compound, symmetry, case, theory, remark, result
C10H10O2S2, "C2/c, #15", "+1.5% equibiaxial strain in (010), other strain components zero", r²SCAN+D3(BJ), -, elastic strain energy 0.493 meV/atom; mean in-plane stress σ∥ (positive = tensile) 0.485 GPa
Ti3Si5C8, "P3m1, #156", under biaxial strain of +1% in the (11-20) plane, MACE-MPA-0 (machine-learned potential), -, elastic strain energy 2.190 meV/atom; mean in-plane stress σ∥ (positive = tensile) 3.033 GPa
Na2ThSb2 (sodium thorium antimonide), "P-3m1, #164", +1.5% [1-100]/[11-20] shear strain, HSE06 hybrid DFT, -, elastic strain energy 0.540 meV/atom; shear component of the stress tensor 0.366 GPa
AlGaPbBr6 (aluminum gallium lead bromide), "R3, #146", "uniaxial ε_[11-20] = +1%, ε⊥ = 0", SevenNet-0+D3(BJ) (machine-learned potential), -, elastic strain energy 0.210 meV/atom; longitudinal stress in uniaxial tension (+) or compression (−) 0.196 GPa
intermetallic CuAl6, "I4/mmm, #139", under biaxial strain of -0.75% in the (001) plane, SevenNet-0 (machine-learned potential), -, elastic strain energy 0.611 meV/atom; mean in-plane stress σ∥ (positive = tensile) -0.842 GPa
Fe14CoCd, Cmmm, +1.2% biaxial strain in the (001) plane, r2SCAN meta-GGA, doubtful, elastic strain energy 3.130 meV/atom
PrTiGe (praseodymium titanium germanide), "P4/nmm, #129", under biaxial strain of +0.8% in the (100) plane, SevenNet-l3i5 (machine-learned potential), -, elastic strain energy 0.847 meV/atom; mean in-plane stress σ∥ (positive = tensile) 0.736 GPa
GeSb2Te4 (GST124), "R-3m, #166", "+4.5% equibiaxial strain in (0001), other strain components zero", PET-OMat-S (machine-learned potential), -, elastic strain energy 31.37 meV/atom; mean in-plane stress σ∥ (positive = tensile) 2.999 GPa
SnTe2 (tin ditelluride), "P63mc, #186", -3% uniaxial deformation along [0001], r²SCAN+D3(BJ), -, elastic strain energy 2.055 meV/atom; longitudinal stress in uniaxial tension (+) or compression (−) -0.651 GPa
WHfS2Te2, P-3m1, "-1.5% biaxial strain in the (0001) plane, other dimensions held", r²SCAN+D3(BJ), doubtful, elastic strain energy 7.078 meV/atom
NbCoSe2 (niobium cobalt selenide), "P-4m2, #115", "+3.6% equibiaxial strain in (001), other strain components zero", rVV10, -, elastic strain energy 22.12 meV/atom; mean in-plane stress σ∥ (positive = tensile) 4.288 GPa
Ti4O5 (titanium oxide), "I4/m, #87", under biaxial strain of +2% in the (100) plane, PET-OMat-S (machine-learned potential), -, elastic strain energy 8.954 meV/atom; mean in-plane stress σ∥ (positive = tensile) 7.165 GPa
Fe2CoPd9, P4/mmm, +4.5% shear strain between [001] and [100], EAM (force field), -, elastic strain energy 7.649 meV/atom; shear component of the stress tensor 3.882 GPa
C2H7N3O2, "P-1, #2", under biaxial strain of -1.2% in the (010) plane, r²SCAN+D3(BJ), -, elastic strain energy 0.215 meV/atom; mean in-plane stress σ∥ (positive = tensile) -0.380 GPa
Hf6NiGa2, P-62m, -1% uniaxial strain along [0001], SOGGA, doubtful, elastic strain energy 1.030 meV/atom
Hf3MnPd12, P4/mmm, +3% shear strain between [001] and [110], MACE-MPA-0 (machine-learned potential), -, elastic strain energy 4.658 meV/atom; shear component of the stress tensor 3.104 GPa
YScO4 (yttrium scandium oxide), "Cm, #8", under biaxial strain of -0.5% in the (001) plane, r2SCAN meta-GGA, -, elastic strain energy 0.594 meV/atom; mean in-plane stress σ∥ (positive = tensile) -1.363 GPa
SrNiGe2 (strontium nickel germanide), "Cmcm, #63", under biaxial strain of -2.4% in the (010) plane, PET-OMat-S (machine-learned potential), -, elastic strain energy 8.080 meV/atom; mean in-plane stress σ∥ (positive = tensile) -2.705 GPa
Mg2SnSe4 (magnesium tin selenide), "Fd-3m, #227", "+1.6% equibiaxial strain in (001), other strain components zero", DFT (PBEsol), -, elastic strain energy 4.382 meV/atom; mean in-plane stress σ∥ (positive = tensile) 1.826 GPa
Mg2C (dimagnesium carbide), "Fm-3m, #225", under biaxial strain of -1.5% in the (001) plane, PET-MAD-S 1.6 (machine-learned potential), -, elastic strain energy 5.333 meV/atom; mean in-plane stress σ∥ (positive = tensile) -4.353 GPa
intermetallic RuNi2Cu3, "Pm, #6", under biaxial strain of -1% in the (010) plane, MACE-MPA-0 (machine-learned potential), -, elastic strain energy 2.377 meV/atom; mean in-plane stress σ∥ (positive = tensile) -3.181 GPa
Au3TaTe4 (gold tantalum telluride), "P-42m, #111", under biaxial strain of +1% in the (001) plane, MACE-MPA-0 (machine-learned potential), doubtful: it relaxed to a cell whose proportions differ from the given one's by over 8%, elastic strain energy 0.724 meV/atom; mean in-plane stress σ∥ (positive = tensile) 0.370 GPa
PtPd3Ni2Si3 (platinum palladium nickel silicide), "Amm2, #38", under biaxial strain of +0.75% in the (001) plane, PET-OMat-S (machine-learned potential), -, elastic strain energy 0.911 meV/atom; mean in-plane stress σ∥ (positive = tensile) 1.501 GPa
intermetallic Ta2Co, "I4/mcm, #140", -1.5% uniaxial deformation along [110], DFT (PBEsol), -, elastic strain energy 2.140 meV/atom; longitudinal stress in uniaxial tension (+) or compression (−) -2.910 GPa
D019 Fe3Ge, -, +2.4% uniaxial deformation along [0001], PET-OMat-S (machine-learned potential), -, elastic strain energy 4.501 meV/atom; longitudinal stress in uniaxial tension (+) or compression (−) 4.969 GPa
Eu2MgZnAl6, C222, +1.5% biaxial strain in the (100) plane, PET-OMat-S (machine-learned potential), -, elastic strain energy 3.466 meV/atom; mean in-plane stress σ∥ (positive = tensile) 1.686 GPa
Sc5Co4Pd, P4/mmm, "-3% biaxial strain in the (001) plane, other dimensions held", DFT (PBEsol), doubtful, elastic strain energy 27.32 meV/atom
RbUO3Cl, "P21/m, #11", +1% uniaxial deformation along [100], PET-OMat-S (machine-learned potential), -, elastic strain energy 0.252 meV/atom; longitudinal stress in uniaxial tension (+) or compression (−) 0.363 GPa
AlB5N6, P3m1, -2.4% biaxial strain in the (10-10) plane, PET-MAD-S 1.6 (machine-learned potential), -, elastic strain energy 21.87 meV/atom; mean in-plane stress σ∥ (positive = tensile) -23.07 GPa
B2 IrAl, -, under biaxial strain of +1.5% in the (111) plane, PET-OMat-S (machine-learned potential), -, elastic strain energy 8.120 meV/atom; mean in-plane stress σ∥ (positive = tensile) 6.184 GPa
BAl6P2As5, "Imm2, #44", under biaxial strain of +0.5% in the (001) plane, GFN1-xTB (tight binding), -, elastic strain energy 0.318 meV/atom; mean in-plane stress σ∥ (positive = tensile) 0.512 GPa
CoAg, R-3m, "+1.6% biaxial strain in the (0001) plane, other dimensions held", SevenNet-0 (machine-learned potential), -, elastic strain energy 7.729 meV/atom; mean in-plane stress σ∥ (positive = tensile) 5.078 GPa